Within r²SCAN, the (1 0 0) HfNb$_{2}$TiO$_{8}$ surface (space group Cmm2) (10.1 Å film) is found to have a density of states within about 0.2 eV of the Fermi level of 0.211 states/eV per atom, a spin polarisation near the Fermi level of 41.84 % and a largest spin moment on one atom of 0.554 μB.

Within HSE06, the (100) surface of Ta3Mo (space group C2/m) (9.2 Å film) is found to have a density of states within about 0.2 eV of the Fermi level of 0.703 states/eV per atom.

the (1 0 0) PbTe$_{2}$ surface (space group I4/mcm) (10.3 Å film) was studied in GGA-PBEsol, where its density of states within about 0.2 eV of the Fermi level equals 0.147 states/eV per atom.

the (1 0 0) ScMn$_{2}$Al$_{5}$ surface (space group I4/mmm) (9.8 Å film) was studied in GGA-PBEsol, where its density of states within about 0.2 eV of the Fermi level equals 0.630 states/eV per atom, its spin polarisation near the Fermi level equals -10.29 % and its largest spin moment on one atom equals 3.089 μB.

the (11$\bar{2}$0) W$_{2}$MoCrN$_{4}$ surface (space group P$\bar{6}$m2) (7.0 Å film) was studied in WC, where its density of states within about 0.2 eV of the Fermi level equals 0.571 states/eV per atom.

Within MS1, the (1 1 0) ScZrPtPd surface (space group F$\bar{4}$3m) (9.3 Å film) is found to have a density of states within about 0.2 eV of the Fermi level of 0.807 states/eV per atom.

Within PBEsol+SOC, the (1 1 0) face of zircon-type neodymium chromate(V) (5.1 Å film) is found to have a density of states within about 0.2 eV of the Fermi level of 0.923 states/eV per atom, a largest spin moment on one atom of 2.932 μB and a largest orbital moment on one atom, in size of 1.889 μB.

Within r²SCAN, a (001) film of LaPtGa2 (about 9 Å thick (on the ordered crystal's own axes), with Sn for the outermost Ga) is found to have a density of states within about 0.2 eV of the Fermi level of 0.713 states/eV per atom.

Within LDA, orthorhombic nickel diselenide is found to have a density of states within about 0.2 eV of the Fermi level of 0.596 states/eV per atom.

the (1 1 0) Zr$_{4}$NO surface (space group I4$_{1}$md) (10.7 Å film) was studied in WC, where its density of states within about 0.2 eV of the Fermi level equals 0.995 states/eV per atom.

An atomically thin sheet of ReW2S4Se2 (space group Cm) (number of layers: 1) was studied in SG4, where its density of states within about 0.2 eV of the Fermi level equals 0.597 states/eV per atom.

The (101) surface of Ti5RhSb2 (space group I4/mcm) (11.5 Å film) was studied in HSE06, where its density of states within about 0.2 eV of the Fermi level equals 0.655 states/eV per atom.

Within r²SCAN, the (1 0 0) YGe surface (space group Pnma) (7.9 Å film) is found to have a density of states within about 0.2 eV of the Fermi level of 0.666 states/eV per atom.

the (0 1 0) Hf$_{3}$Ti$_{2}$C$_{2}$N$_{3}$ surface (space group Imm2) (4.5 Å film) was studied in r²SCAN (remark: doubtful), where its density of states within about 0.2 eV of the Fermi level equals 0.321 states/eV per atom.

Ti$_{6}$SnSb$_{2}$ (space group P$\bar{6}$2m) was studied in r²SCAN, where its density of states within about 0.2 eV of the Fermi level equals 0.597 states/eV per atom.

Within r2SCAN+D3(BJ), Bi2Te3-type indium(III) telluride is found to have a density of states within about 0.2 eV of the Fermi level of 0.231 states/eV per atom.

Within HSE06, the (1 0 0) CaAg$_{2}$GeSi surface (space group I4mm) (4.3 Å film) is found to have a density of states within about 0.2 eV of the Fermi level of 0.406 states/eV per atom.

Within HSE12s, the (1 1 0) AuSb surface (space group Fm$\bar{3}$m) (8.0 Å film) (remark: doubtful) is found to have a density of states within about 0.2 eV of the Fermi level of 0.405 states/eV per atom.

the (1 1 0) FeCo$_{4}$Pt$_{5}$ surface (space group Pmmm) (4.3 Å film) was studied in GGA-PBEsol, where its density of states within about 0.2 eV of the Fermi level equals 1.199 states/eV per atom and its largest spin moment on one atom equals 3.128 μB.

Within GGA-PBEsol, Sr$_{4}$Ag (space group Fdd2) is found to have a density of states within about 0.2 eV of the Fermi level of 0.918 states/eV per atom.

Within GGA-PBEsol, the (1 1 0) TiPt$_{2}$Al surface (space group P4/mmm) (8.0 Å film) is found to have a density of states within about 0.2 eV of the Fermi level of 0.901 states/eV per atom.

A slab model of the (10$\bar{1}$0) surface of Zr$_{3}$RhCo$_{2}$Ga$_{3}$ (about 12 Å thick (on the ordered crystal's own axes), with Ni for the outermost Co) was studied in r²SCAN, where its density of states within about 0.2 eV of the Fermi level equals 0.702 states/eV per atom.

the (0 1 0) La$_{6}$GeTe$_{3}$S$_{2}$ surface (space group C2/m) (19.3 Å film) was studied in r2SCAN+D3(BJ)-ATM+SOC, where its density of states within about 0.2 eV of the Fermi level equals 0.489 states/eV per atom.

Within rev-vdW-DF2, Pt$_{4}$Au (space group I4/m) is found to have a density of states within about 0.2 eV of the Fermi level of 1.447 states/eV per atom.

Within GGA-PBEsol, the (0 0 1) HfPo surface (space group Fm$\bar{3}$m) (5.9 Å film) (remark: doubtful) is found to have a density of states within about 0.2 eV of the Fermi level of 1.119 states/eV per atom.

Within WC, a slab model of the (0001) surface of iridium (about 13 Å thick, with Pt for the outermost Ir) is found to have a density of states within about 0.2 eV of the Fermi level of 1.231 states/eV per atom.

SrCaAg (space group I4mm) was studied in LDA, where its density of states within about 0.2 eV of the Fermi level equals 0.793 states/eV per atom and its mean Fermi velocity equals 4.403 10⁵ m/s.

Within r²SCAN, a slab model of the (010) surface of Sc$_{4}$FeGa (about 12 Å thick (on the ordered crystal's own axes), with Mg for the outermost Sc) is found to have a density of states within about 0.2 eV of the Fermi level of 0.975 states/eV per atom.

the (10$\bar{1}$0) Y$_{3}$Pd$_{2}$Sn$_{3}$ surface (space group P$\bar{6}$2m) (6.5 Å film) was studied in vdW-DF2 (remark: doubtful), where its density of states within about 0.2 eV of the Fermi level equals 0.777 states/eV per atom.

A slab model of the (10$\bar{1}$1) surface of Zn$_{4}$Al (about 10 Å thick ({733} on the underlying cubic axes)) was studied in GGA-PBEsol (remark: doubtful), where its density of states within about 0.2 eV of the Fermi level equals 0.302 states/eV per atom.

the (3 1 1) palladium surface (10.5 Å film) was studied in r2SCAN+SOC, where its density of states within about 0.2 eV of the Fermi level equals 2.008 states/eV per atom.

Within r²SCAN, the (0 1 0) BaCaZn surface (space group C2/m) (6.7 Å film) is found to have a density of states within about 0.2 eV of the Fermi level of 1.110 states/eV per atom.